near-interfacial V_O in an amorphous HfO₂/InGa₃Zn₂O₈ bilayer, both layers amorphous, 0.7 Å from interface 1 in a-InGa₃Zn₂O₈, coordinated by 1 Ga, 1 Hf and 1 Zn by TASK (remark: one site in one model; shallow levels aren't counted; a nearby site is lower; a lower state of another sort isn't counted; a lower structure may be missing) => stable charge with the Fermi level at the VBM of amorphous InGa3Zn2O8 2 e, stable charge with the Fermi level at the CBM of amorphous InGa3Zn2O8 0.00 e
a Ga vacancy with added 3 H near the interface of amorphous Al2O3 on amorphous InGa3Zn2O8, 2.2 Å into the amorphous InGa3Zn2O8 from interface 1 by hybrid DFT (HSE06) (remark: one site in one model; shallow levels aren't counted; includes a wider rearrangement of the stack) => stable charge with the Fermi level at the VBM of amorphous InGa3Zn2O8 3 e, stable charge with the Fermi level at the CBM of amorphous InGa3Zn2O8 0.00 e